formula & system & theory & length of the shortest bond between central Mn and ligand C [Å] & max. central atom-ligand distance d(Mn-C) [Å] & Mn–P distance [Å] & angle C-Mn-C [deg] & carbon–manganese–cyclopentadienyl angle [deg] & C-Mn-P bond angle [deg] \\
\hline
gaseous MnCp(CO)2(PH3) & name: dicarbonyl(cyclopentadienyl)(phosphine)manganese & ωB97X-D3(BJ) & 1.784 & 2.138 & 2.175 & 93 & 124 & 92 \\